Computed values

According to PBE0-D3(BJ)//ωB97X-D3(BJ), the gas-phase dissociation Ru(allyl)I(CO)3 → Ru(allyl)(CO)3 + I (remark: not checked against measurements) has an energy required to break the bond at T = 0 K of 2.44 eV. At the PBE0-D3(BJ)/SMD//B3LYP-D4 with no outer waters level, the aqueous complexation of [Pd(H₂O)₄]²⁺ by C₂H₇NO yielding [Pd(C₂H₇NO)(H₂O)₂]²⁺ + 2 H₂O (ligand, in any protonation state: ethanolamine) (remark: the same calculation in ωB97M-V/SMD missed its lab check; the method's mean absolute error on like measurements is 8.8 log units) shows a base-10 logarithm of the binding constant K at 25 °C of 18.3. According to ωB97M(2)//PBE0-D3(BJ), the gas-phase reaction ZrEt → Zr + Et (remark: not checked against measurements; a ground state's spin is unsure; spin-orbit coupling is treated only roughly) has a bond dissociation enthalpy at 298 K of 225.3 kJ mol⁻¹. According to transition-state theory on optB88-vdW//r²SCAN+rVV10, the reaction Mo(NMe2)3* + H2 → MoH(NMe2)2* + HNMe2 on amorphous Si3N4 with 4.3 NH2 and 4.3 NH per nm², carrying the product of N-H* + Mo(NMe2)4 → N-Mo(NMe2)3* + HNMe2 (1.16 nm² cell, gas at 10 Pa) (remark: not checked against measurements; its edge-sharing tetrahedra may be unusually reactive; one patch of a glass that a learned potential made; the reference surface relaxed to a lower form; the slab has a lower form) has an Arrhenius activation energy Ea with the adsorbed state as initial state, T = 250 °C of 1.01 eV, a log k (base 10, k in s⁻¹) for the surface reaction from the adsorbed state at 250 °C of 3.5 and a base-10 logarithm of the reactive sticking coefficient, 250 °C of -13.0. At the r²SCAN on r²SCAN+rVV10 geometries level, the reaction Si-Si + HF → Si-F + H-Si of one molecule with one Si-Si bond in amorphous SiC:H dielectric whose H atomic fraction is 42% (represented by Si₄₀C₄₄H₆₀) (at one 2.48 Å bond picked as typical, with the attacked Si bonded to 3 C and 1 Si, and the leaving Si to 3 C and 1 Si at angles of 99°, 107° and 110° to the bond) (remark: the same calculation in r2SCAN+rVV10 missed its lab check on reaction energies; the glass is a bond-switching model) shows a reaction energy ΔE referenced to the isolated molecule and the bare glass, negative if favorable of 0.20 eV. According to CCSD(T)//PBE0-D3(BJ), the gas-phase reaction Te(NCO)2 → Te(NCO) + NCO (remark: not checked against measurements) has a bond dissociation enthalpy at 298 K of 244.0 kJ mol⁻¹. According to PW6B95-D3(BJ)//ωB97X-D3(BJ), the gas-phase silylation reaction WCl₅ + SiH₂Cl₂ → W(SiHCl₂)Cl₄ + HCl (remark: not checked against measurements; strong spin-orbit coupling is left out) has an enthalpy change of the reaction at 298 K of 60.0 kJ mol⁻¹. According to DFT (PBEsol), Sn at the Σ17 (530)[001] symmetric tilt grain boundary in bcc Mo (one solute atom per 0.87 nm²) (remark: only its sign in r2SCAN was checked against measurements) has a Rice-Wang ΔW_sep per solute, most favorable free-surface site on either side of the fracture (< 0 embrittling) of -2.06 eV. At the r²SCAN-D4/SMD//B3LYP-D4 with 12 explicit outer waters level, the complexation reaction [Zr(OH)₄(H₂O)₂] + NH₃ ⇌ [Zr(NH₃)(OH)₄(H₂O)] + H₂O in aqueous medium (remark: not checked against measurements, and ωB97M-V/SMD's mean absolute error on binding constants is 1.8 log units) shows a base-10 logarithm of the equilibrium constant at 25 °C of 0.9. According to B3LYP-D4/C-PCM, the first intermediate in the aqueous cleavage of the Si-N bond of SiH(NH2)2-NHSiH3 (a cluster model of hydrogen-rich nitride or polysilazane) by HF2⁻ (3 further explicit waters, etchant at 1 mol/L, associative path; at this point: adduct) has a length of the Si–N bond to the leaving group of 1.738 Å, an interatomic distance between Si and F in the new bond of 1.735 Å and a ∠(new bond, bond to LG) of 91 °. According to r²SCAN ΔSCF on r²SCAN+rVV10 geometries, a C atom (in C7H15N2, which has no bond to the surface; bonded to H and 2 C) of reacted N,N'-dimethyl-2,4-pentanediimine (enamine) (turned into C7H15N2 (with H from the slab, with no bond to the surface)) on α-cristobalite SiO₂(101) with 4.9 Q³ silanols/nm² (coverage 0.61 per nm²) (remark: its lab check passed, but had no case like this; other products may be lower) has a C 1s BE (vs. E_vac of the adsorbate-free surface, one-point calibration to experiment) of 290.12 eV. According to HSE06 on r²SCAN geometries, an O atom (bonded to 2 In and 2 Zn at 1.95 to 2.19 Å) (the higher in coupling of 2 such) in a-InGaZnO (In:Ga:Zn = 5:1:3) (defect-free, quenched sample 2) (remark: such values missed their lab check; a learned potential made the glass) has a ¹⁷O C_Q of -1.23 MHz. At the DFT (PBEsol) level, Si_Mo-V_Mo pair in tetragonal pentamolybdenum trisilicide (I4/mcm, #140) (remark: the same calculation in r2SCAN missed its lab check on diffusion in compounds; a lower path may exist) shows an activation energy for migration within the ab plane of 4.01 eV, an activation energy for diffusion in the basal plane (formation + migration), stoichiometric crystal at 300 °C of 6.74 eV and a diffusion barrier within the basal plane with the lowest metastable state along the pathway as the energy zero of 3.78 eV. At the r²SCAN+rVV10 level, wurtzite AlN ((0001) film at +3% biaxial strain) shows an average Born effective charge of Al perpendicular to the c axis of 2.54 e, a mean Born dynamical charge of Al along [0001] or [001] (c axis) of 2.73 e, an average Born effective charge of N perpendicular to the c axis of -2.54 e and a mean Born dynamical charge of N along [0001] or [001] (c axis) of -2.73 e. At the r2SCAN meta-GGA level, cubic Ir₃Ge₇ (Im3̄m, #229) (r2SCAN structure) shows an average carrier speed at the Fermi level of 4.15 ×10⁵ m/s. According to ωB97M-V without VV10//ωB97X-D3(BJ), gaseous ZrMeF3 (name: trifluoro(methyl)zirconium) (remark: not checked against measurements) has an electronic contribution to the mean static polarizability of 7.61 Å3. According to DFT (PBEsol), antipolar orthorhombic (Pbca) HfO2 (clamped to the polar phase's (011) plane at +3% biaxial strain, in its own lowest orientation) (remark: not checked against measurements) has a calculated energy band gap of 4.14 eV. At the r²SCAN-D4/SMD//B3LYP-D4 level, the aqueous cleavage of the Ga-As bond of Ga(OH)2(H2O)-AsH2 (a cluster model of GaAs) by OH⁻ (3 further explicit waters, etchant at 1 mol/L, hydrolysis) (remark: this method missed its lab check; the metal has fewer neighbors than in many solids, so may react far more easily than its film; the metal may hold too few waters; ωB97M-V's barriers on metals are below measured ones) shows a Gibbs energy of activation at 25 °C taken as the largest increase from the reactants or any preceding minimum of 80.9 kJ mol⁻¹ and a log10 of the pseudo-first-order Eyring rate constant per bond in s⁻¹ at 25 °C and 1 mol/L etchant of -1.4. At the transition-state theory on optB88-vdW//r²SCAN+rVV10 level, the reaction MoO2Cl2 → MoO2Cl* + Cl* at a full inhibitor layer of 3-hexyne (bound by hexyne → C6H9* + ½ H2; 3.4 per nm²), less one molecule per cell, on bare cobalt(0001) (1.47 nm² cell, gas at 10 Pa) (remark: not checked against measurements; from a constrained structure, not a true saddle; the reference layer relaxed to a lower form; with estimated vibrations) shows a base-10 logarithm of the reverse rate coefficient in s⁻¹ at 400 °C of 12.8 and a log10 of the forward turnover frequency in s⁻¹ at 400 °C, neglecting the reverse reaction of 4.2. According to transition-state theory on rev-vdW-DF2//r²SCAN+rVV10, MoOCl4 adsorbed on a full inhibitor layer of butanal (bound by butanal → C4H7O* + ½ H2; 4.0 per nm²), less one molecule per cell, on bare tungsten(110) (1.48 nm² cell, gas at 10 Pa) (remark: not checked against measurements; with estimated vibrations) has a log10 θeq of the intact molecule at 400 °C, neglecting reactions of 0.0. At the ωB97M-V with measured sublimation enthalpies level, the reaction RuCl2(CO)3(g) + CH3OH(g) → Ru(s) + HCHO(g) + 3 CO(g) + 2 HCl(g) (remark: this method missed its lab check) shows an enthalpy change of the reaction at 298 K of 1.59 eV. At the LAK on r²SCAN geometries level, a Ga atom (bonded to 5 O; 3.31 Å from the defect) at an O vacancy holding one H (charge -1; as H on metal; the missing O was bonded to 2 In and 2 Zn; nearest metals In at 2.1 Å, Zn at 2.2 Å, Zn at 2.3 Å, In at 2.4 Å and In at 2.8 Å) in amorphous In-Ga-Zn oxide (In:Ga:Zn = 4:2:3) (remark: such values missed their lab check; a learned potential made the glass; it may ionize in a larger cell; metals trap two of the electrons, and in HSE06 such forms are almost never as stable as charge +1) shows a gallium-71 quadrupolar coupling C_Q of 16.0 MHz. According to rev-vdW-DF2//r²SCAN+rVV10, the reaction Ga* + F* + Hhfac(g) → Ga(hfac)* + HF(g) at a top Ga atom (originally bonded to 5 F) on non-crystalline GaF₃ (1.39 nm² cell) (remark: not checked against measurements; one site of one small amorphous model) has a reaction energy of the ligand's uptake of -0.55 eV. According to LAK ΔSCF on r²SCAN geometries, an O atom (bonded to 1 Al at 1.87 Å and 3 Hf at 2.18 to 2.21 Å; bonded to the added Al; 4.4 Å into the monoclinic HfO2(010) from the electrode's outer plane) at Al on Hf's site (3.4 Å into the monoclinic HfO2(010) from the electrode's outer plane) in a stack of m-phase HfO₂(010) film between TiN(001) contacts with 7.5 added oxygen atoms per square nanometer (remark: atoms' shifts narrowly missed their lab check; one small model of the interface; the oxide's binding energies are probably too high) has a Fermi-level-referenced O 1s binding energy (calibrated with one measured line) of 531.06 eV.